Computed values

We ran DFT-r2SCAN on WSi2 (I4/mmm) (C11b structure, under a constant hydrostatic pressure of 4 GPa, in tension along [100], other stresses relaxed, stress and strain counted from the hydrostatic state) and found that its distance between the Si-Si neighbours that the load stretches most (at 0% tensile strain) is 2.611 Å, its distance between the Si-Si neighbours that the load stretches most (at 1% tensile strain) is 2.619 Å, its distance between the Si-Si neighbours that the load stretches most (at 2.5% tensile strain) is 2.630 Å, its distance between the Si-Si neighbours that the load stretches most (at 5% tensile strain) is 2.649 Å, its distance between the Si-Si neighbours that the load stretches most (at 7.5% tensile strain) is 2.669 Å and its distance between the Si-Si neighbours that the load stretches most (at 10% tensile strain) is 2.691 Å.

When m-phase Hf0.5Zr0.5O2 (P21/c) containing lanthanum at 3.12% and tantalum at 3.12% of all cations (stress-free, one quasi-random Hf15Zr15LaTaO64 cell) is calculated with DFT (LDA) (remark: not checked against measurements), the energy relative to the polar Pca21 phase is -35.0 meV per formula unit.

We ran PBEsol (partly with r2SCAN force constants) + T-matrix and Boltzmann transport on the point defect O_C in 4H-silicon carbide (4H polytype, hexagonal (h) C site, neutral, O relaxed off the site, averaged over directions) (remark: the same calculation in r2SCAN missed its lab check; from a small supercell, whose images affect the defect strongly) and found that its lattice thermal conductivity at 300 K (1e17 defects/cm³) is 423 W/(m K), its lattice thermal conductivity at 300 K (1e18 defects/cm³) is 402 W/(m K), its lattice thermal conductivity at 300 K (1e19 defects/cm³) is 309 W/(m K) and its lattice thermal conductivity at 300 K (1e20 defects/cm³) is 158 W/(m K).

We ran DFT-HSE06 on an N dangling bond (back-bonded to two Si) near the SiO2/Si3N4 interface (5.1 Å into the amorphous Si3N4 from interface 1) (remark: one site in one model; this method missed its lab check) and found that its transition level above valence band of amorphous Si3N4 (0/-1) is 1.28 eV.

We ran HSE06 + transition-state theory with a kT/h prefactor on nitrogen vacancy near the Si3N4/Si(001) interface (0.3 Å into the amorphous Si3N4 from interface 1, total charge +1, reaction: among the atoms of the N vacancy + H2, a step that breaks H-H and forms Si-H, Si-N and Si-H) (remark: one path at one site in one model; a more direct path may be much lower; not checked against measurements) and found that its log10 of the zero-point-corrected reverse rate per second (at 125 °C) is -15.3 and its log10 of the zero-point-corrected reverse rate per second (at 400 °C) is -3.5.

We ran HSE06 ΔSCF on r2SCAN geometries on an O atom (neighbours Ga at 1.85 Å (which has 4 O), Zn at 2.05 Å (4 O), Zn at 2.13 Å (5 O), In at 2.15 Å (5 O); 3.01 Å from the defect) at an O vacancy (charge 0; the missing O was bonded to 1 In, 1 Ga and 1 Zn; nearest metals Ga at 1.8 Å, In at 2.1 Å, Zn at 2.4 Å, Ga at 2.8 Å and Ga at 3.2 Å) in amorphous InGaZnO4 (remark: not checked against measurements; a learned potential made the glass; it may ionize in a larger cell) and found that its core-level O 1s binding-energy shift (relative to its element's mean in the defect-free film) is 0.25 eV.

When gaseous RhCp(chd) (chd: 1,3-cyclohexadiene) is calculated with PBE0-D3(BJ), the shortest Rh-C distance (centre to ligand) is 2.087 Å, the longest Rh-C distance (centre to ligand) is 2.275 Å, the intrinsic atomic orbital charge on the central Rh is 0.69 e and the Bader charge on the central Rh is 0.47 e.

When Pca2_1 HfO2:Ta with 12.5% Ta and 3.12% charge-compensating vacancies, both on the cation sublattice (stress-free, one quasi-random Hf27Ta4O64 cell) is calculated with r2SCAN+rVV10, the mean Born effective charge of Ta is 6.34 e, the mean Born effective charge of Hf is 5.23 e and the mean Born effective charge of O is -2.60 e.

When C15 KBi2 (r2SCAN structure) is calculated with r2SCAN + SOC + Boltzmann transport with a constant mean free path (remark: the same calculation in r2SCAN missed its lab check; without dispersion, so weakly bound layers or chains may lie too far apart), the ordinary weak-field Hall coefficient at 295 K (negative if electron-like) is -3.10 ×10⁻¹⁰ m³/C.

When the gas-phase dissociation HfBr(NMe2) → HfBr + NMe2 is calculated with r2SCAN-D4//ωB97X-D3(BJ) (remark: not checked against measurements; the spin-orbit correction may lower a closed shell slightly too much), the bond dissociation energy at 0 K is 4.10 eV.

When thermal ALD of IrSi on Si-terminated IrSi(011) (b < a < c) using Ir(acac)(CO)2 followed by SiH3CH3 (doses: 10 Pa for 2 s then 100 Pa for 10 s, with 5 s purges, acac: acetylacetonate) is calculated with a mean-field microkinetic model on RPBE//rev-vdW-DF2 (worse than guessing on published processes) (remark: this model missed its lab check; growth from the precursor alone may be false; the precursor already loosens a ligand as it lands; the model has no sink for the precursor's carbon, so any that stays limits growth; saturation is unsure, as dense layers rebuild the surface; self-limited growth, with solid C favoured), the net Ir growth per cycle (300 °C) is 0.89 atoms/nm² and the net Si growth per cycle (300 °C) is 1.2 atoms/nm².

We ran rev-vdW-DF2 on gaseous Ti(C13H28N3)(C5H5)2 (C13H28N3 has SMILES CC(C)N=C([N-]C(C)C)N(C(C)C)C(C)C) (from the crystal with space group P21/c, 4 formula units per primitive cell) and found that its dipole moment is 2.20 D, its mean Ti-N bond length is 2.180 Å and its mean Ti-C bond length is 2.396 Å.

When the point defect Au_i in α-quartz silica (in its lowest form at each charge) is calculated with DFT-r2SCAN (remark: not checked against measurements), the relaxation volume (charge +2, Fermi level at the valence band top) is 10.5 Å³ and the relaxation volume (charge +2, Fermi level at the conduction band bottom) is 40.4 Å³.

When Ti(0001) with one Ti atom 2.2 Å below the surface replaced by F (F relaxes off the site) is calculated with BEEF-vdW on rescaled rev-vdW-DF2 geometries (remark: the same calculation in rev-vdW-DF2 missed its lab check on pure metals; magnetic, but relaxed without spin; metastable, as a structure with a displaced host atom lies over 1 eV lower), the substitution energy (F taken from gaseous HF minus ½ H2, Ti returned to solid Ti) is 0.87 eV and the segregation energy (from the like site 4.5 Å deep, negative if this site is favored) is 0.30 eV.

We ran CCSD(T)//ωB97X-D3(BJ) on the gas-phase dissociation SnMe4 → SnMe3 + CH3 (remark: not checked against measurements) and found that its bond dissociation energy at 0 K is 3.01 eV.

When perovskite-type KNbO3 ((001) film at 0% biaxial strain, space group R3m) is calculated with r2SCAN+rVV10 (remark: not checked against measurements), the mean bond length of K is 2.828 Å, the shortest bond of K is 2.753 Å, the effective coordination number of K is 11.8, the largest displacement of K from its ideal site is 0.10 Å, the mean bond length of Nb is 1.969 Å and the shortest bond of Nb is 1.898 Å.

When the decomposition of surface-bound SiH2F to surface-bound SiH2 and fluorine adatom on Mo(111) is calculated with harmonic transition-state theory on r2SCAN+rVV10//rev-vdW-DF2 (remark: the same calculation in rev-vdW-DF2 missed its lab check on barriers), the log10 of the forward rate constant in s⁻¹ (200 °C) is 8.2, the log10 of the forward rate constant in s⁻¹ (300 °C) is 9.1, the log10 of the forward rate constant in s⁻¹ (400 °C) is 9.7 and the log10 of the backward rate constant in s⁻¹ (300 °C, per site at unit coverages) is 7.4.

When wurtzite AlN co-doped with Be (16.7% of cation sites) and Sn (16.7% of cation sites) (stress-free, one quasi-random Al32Be8Sn8N48 cell) is calculated with r2SCAN+rVV10, the effective coordination number of Al is 4.0, the mean bond length of Al is 1.892 Å, the effective coordination number of Be is 3.9, the mean bond length of Be is 1.822 Å, the effective coordination number of Sn is 4.0 and the mean bond length of Sn is 2.038 Å.

When one impact of a neutral 25 eV Ar atom on monolayer of MoS2 (incident along the normal, on a line that passes 1.44 Å from S at the top and 1.89 Å from S at the top, slab at 0 K) is calculated with r2SCAN molecular dynamics (remark: one trajectory, not a mean), the kinetic energy of the atoms that stay (at the run's end, after 687 fs) is 6.58 eV, the gain in potential energy (at the run's end, after 687 fs) is 6.61 eV and the energy carried off by the damping that stands for the surrounding solid (at the run's end, after 687 fs) is 4.48 eV.

We ran PBE0-D3(BJ)//ωB97X-D3(BJ) on the gas-phase dissociative ionization e⁻ + SiH3(OMe) → SiH3⁺ + OCH3 + 2 e⁻ (remark: not checked against measurements) and found that its thermochemical threshold energy at 0 K is 12.62 eV.

When polar Pca2₁ Hf0.5Zr0.5O2 with cation-site fractions of 12.5% Ga and 12.5% Ta (stress-free, one quasi-random Hf12Zr12Ga4Ta4O64 cell) is calculated with r2SCAN+rVV10, the mean static permittivity (at fixed strain) is 25.8, the static permittivity along the long axis a (at fixed strain) is 19.9, the static permittivity along b (at fixed strain) is 28.3 and the static permittivity along the polar axis c (at fixed strain) is 29.0.

When the reaction CH2NH2* → CH2NH* + H* on Si-terminated C54-TiSi2(111) is calculated with rev-vdW-DF2 (remark: this method missed its lab check), the activation barrier from the adsorbed reactant is 0.96 eV.

We ran r2SCAN + SOC on KSn2 (P63/mmc) (r2SCAN structure) and found that its ballistic conductance per area (across the (0001) plane) is 0.360 ×10¹⁵ S/m², its ballistic conductance per area (across the (10-10) plane) is 0.418 ×10¹⁵ S/m², its ballistic conductance per area (across the (11-20) plane) is 0.436 ×10¹⁵ S/m² and its ballistic conductance per area (across the (10-11) plane) is 0.438 ×10¹⁵ S/m².

When a Ga atom (bonded to 5 O; 3.88 Å from the defect) at interstitial H (charge -1; as H on metal; nearest metals In at 1.7 Å, In at 2.4 Å, In at 3.1 Å, Zn at 3.3 Å and Zn at 3.6 Å) in non-crystalline In–Ga–Zn oxide with [In]:[Ga]:[Zn] = 4:2:3 is calculated with DFT-r2SCAN (remark: such values missed their lab check; a learned potential made the glass; usually not the lowest form at this charge), the quadrupole coupling C_Q of ⁷¹Ga is 13.6 MHz and the field-gradient asymmetry η is 0.45.

When the reaction RuCp2* → Ru(cyclo[CCHCHCHCH])(Cp)* + H* on Ru(0001) precovered with 5.0 O per nm² (1.59 nm² cell) is calculated with harmonic transition-state theory on r2SCAN+rVV10//rev-vdW-DF2 (remark: the same calculation in rev-vdW-DF2 missed its lab check on clean surfaces' barriers; may be too fast, as any rise to the separated fragments isn't counted), the log10 of the forward rate constant in s⁻¹ (200 °C) is 10.7, the log10 of the forward rate constant in s⁻¹ (300 °C) is 11.0 and the log10 of the forward rate constant in s⁻¹ (400 °C) is 11.3.

We ran r2SCAN-D4//ωB97X-D3(BJ) on the gas-phase electron-impact dissociative ionization CrCl2 + e⁻ → Cl⁺ + CrCl + 2e⁻ (remark: not checked against measurements) and found that its thermochemical threshold energy at 0 K is 16.85 eV.

When a shorted metal-ferroelectric-metal structure of Pca2_1 ZrO2(001) with Re(0001) as top and bottom electrodes (8 cation planes thick, hcp Re strained to fit the film, abrupt single-domain model, polarization counted from cubic fluorite, planes counted from the interface that the polarization points away from) is calculated with r2SCAN+rVV10 (remark: not checked against measurements; the electrode is strained by up to 6.0%), the mean cation Bader charge in cation plane 1 is 2.45 e, the mean cation Bader charge in cation plane 2 is 2.67 e, the mean cation Bader charge in cation plane 3 is 2.68 e, the mean cation Bader charge in cation plane 4 is 2.68 e, the mean cation Bader charge in cation plane 5 is 2.68 e and the mean cation Bader charge in cation plane 6 is 2.68 e.

When the reaction O-H* + Si2Cl6 → O-Si(SiCl3)Cl2* + HCl (first ligand exchange; SiCl3 = trichlorosilyl) on hydroxylated α-Al2O3(0001) with 15.3 bridging OH/nm² (1.37 nm² cell) is calculated with rev-vdW-DF2//r2SCAN+rVV10 (remark: not checked against measurements; that state lies past the path's highest saddle), the adsorption energy before reaction (negative if bound) is -0.52 eV.

When the vapor-phase reaction between the acetylacetonato complex Ir(acac) and H2O yielding IrH(acac)(OH) (acac: acetylacetonate) is calculated with ωB97X-D3(BJ), the O-H distance (broken bond, in the product) is 2.48 Å, the O-H Mayer bond order (broken bond, in the product) is 0.03, the Ir-O distance (new bond in the product) is 1.89 Å, the Ir-O Mayer bond order (new bond in the product) is 1.07, the Ir-H distance (new bond in the product) is 1.53 Å and the Ir-H Mayer bond order (new bond in the product) is 1.00.

We ran r2SCAN+rVV10 on wurtzite Al0.75Sc0.25N co-doped with Ca (2.08% of cation sites) and Hf (2.08% of cation sites) (stress-free, one quasi-random Al34Sc12HfCaN48 cell) and found that its density is 3.553 g/cm³, its effective polar phonon frequency (perpendicular to c) is 614 cm-1 and its effective polar phonon frequency (along c) is 505 cm-1.

We ran optB88-vdW on rev-vdW-DF2 geometries on an ordered monolayer of the carboxylic acid C12H24O2 (R-COOH → RCOO* + ½ H2, R = undecyl) on clean Cu(111) single-crystal surface (4.55 molecules per nm², 1 per cell) (remark: not checked against measurements) and found that its reaction energy per molecule (from the uncoated surface and the gas, negative if favourable) is -1.96 eV.

We ran binary-encounter-Bethe (BEB) theory on Hartree-Fock orbitals with an ωB97M-V threshold on gaseous SeO2(OH)2 (name: dihydroxodioxoselenium) (remark: not checked against measurements) and found that its peak total electron-impact ionization cross section is 8.33 Å² and its electron energy at the peak of the ionization cross section is 100 eV.